{"compound": "orthorhombic PdCaBaSi₃", "space_group": "Fmmm", "method": "r²SCAN", "modulus of the calcium nuclear quadrupole coupling e²Qq/h [MHz]": 1.21, "highest nuclear quadrupole resonance frequency of calcium [MHz]": 0.260, "main component Vzz of the EFG tensor at Pd [×10²¹ V/m²]": 12.8, "electric field gradient asymmetry η at the palladium nucleus": 0.29, "modulus of the palladium nuclear quadrupole coupling e²Qq/h [MHz]": 204, "highest nuclear quadrupole resonance frequency of palladium [MHz]": 60.3}
{"compound": "Mn2Bi3", "space_group": "R-3c", "method": "r²SCAN", "modulus of the bismuth nuclear quadrupole coupling e²Qq/h [MHz]": 517, "highest nuclear quadrupole resonance frequency of bismuth [MHz]": 84.3}
{"compound": "Sr2Rh4InAs3", "space_group": "P-4m2", "method": "r²SCAN", "modulus of the indium nuclear quadrupole coupling e²Qq/h [MHz]": 179, "highest nuclear quadrupole resonance frequency of indium [MHz]": 29.8}
{"compound": "KScNpCl6", "space_group": "C2/c", "method": "r2SCAN+U", "modulus of the scandium nuclear quadrupole coupling e²Qq/h [MHz]": 18.7, "highest nuclear quadrupole resonance frequency of scandium [MHz]": 4.01}
{"compound": "monoclinic ZnAu₆Sb", "space_group": "C2/m", "method": "r²SCAN", "modulus of the antimony nuclear quadrupole coupling e²Qq/h [MHz]": 84.1, "highest nuclear quadrupole resonance frequency of antimony [MHz]": 24.7}
{"compound": "tetragonal ZnFe₃Mn₂", "space_group": "P4/mmm", "method": "r²SCAN", "modulus of the zinc nuclear quadrupole coupling e²Qq/h [MHz]": 9.30, "highest nuclear quadrupole resonance frequency of zinc [MHz]": 2.79}
{"compound": "tetragonal Ir₃CrLa₂As₄", "space_group": "P4̄m2", "method": "r²SCAN", "modulus of the chromium nuclear quadrupole coupling e²Qq/h [MHz]": 8.96, "highest nuclear quadrupole resonance frequency of chromium [MHz]": 4.48}
{"compound": "TiVO4", "space_group": "C2/m", "method": "r2SCAN+U", "modulus of the vanadium nuclear quadrupole coupling e²Qq/h [MHz]": 8.83, "highest nuclear quadrupole resonance frequency of vanadium [MHz]": 1.89}
{"compound": "hexagonal VSrGe₃", "space_group": "P6₃/mmc", "method": "r²SCAN", "modulus of the vanadium nuclear quadrupole coupling e²Qq/h [MHz]": 2.86, "highest nuclear quadrupole resonance frequency of vanadium [MHz]": 0.612, "main component Vzz of the EFG tensor at Ge [×10²¹ V/m²]": 3.58, "electric field gradient asymmetry η at the germanium nucleus": 0.46, "modulus of the germanium nuclear quadrupole coupling e²Qq/h [MHz]": 17.0, "highest nuclear quadrupole resonance frequency of germanium [MHz]": 2.78}
{"compound": "tetragonal Pt₉TiSc₂", "space_group": "P4/mmm", "method": "r²SCAN", "modulus of the titanium nuclear quadrupole coupling e²Qq/h [MHz]": 2.98, "highest nuclear quadrupole resonance frequency of titanium [MHz]": 0.639}
{"compound": "cubic Ba₄Sb₆O₁₉", "space_group": "I23", "method": "r²SCAN", "modulus of the antimony nuclear quadrupole coupling e²Qq/h [MHz]": 61.1, "highest nuclear quadrupole resonance frequency of antimony [MHz]": 16.8}
{"compound": "BaMgS2", "space_group": "P4/nmm", "method": "r2SCAN+rVV10", "modulus of the magnesium nuclear quadrupole coupling e²Qq/h [MHz]": 0.142, "highest nuclear quadrupole resonance frequency of magnesium [MHz]": 0.042}
{"compound": "hexagonal Zn₃Mg₃La", "space_group": "P6₃/m", "method": "r²SCAN", "modulus of the magnesium nuclear quadrupole coupling e²Qq/h [MHz]": 2.80, "highest nuclear quadrupole resonance frequency of magnesium [MHz]": 0.795, "main component Vzz of the EFG tensor at Zn [×10²¹ V/m²]": 4.63, "electric field gradient asymmetry η at the zinc nucleus": 0.24, "modulus of the zinc nuclear quadrupole coupling e²Qq/h [MHz]": 13.7, "highest nuclear quadrupole resonance frequency of zinc [MHz]": 4.06}
{"compound": "monoclinic InGeS₃", "space_group": "C2/m", "method": "r2SCAN+rVV10", "modulus of the germanium nuclear quadrupole coupling e²Qq/h [MHz]": 8.71, "highest nuclear quadrupole resonance frequency of germanium [MHz]": 1.44}
{"compound": "C9H13Cl2CoNS2", "space_group": "P-1", "method": "r2SCAN+rVV10", "modulus of the cobalt nuclear quadrupole coupling e²Qq/h [MHz]": 113, "highest nuclear quadrupole resonance frequency of cobalt [MHz]": 22.3}
{"compound": "Sr6CuBi2", "space_group": "P-62m", "method": "r2SCAN+rVV10", "modulus of the bismuth nuclear quadrupole coupling e²Qq/h [MHz]": 7.00, "highest nuclear quadrupole resonance frequency of bismuth [MHz]": 1.17}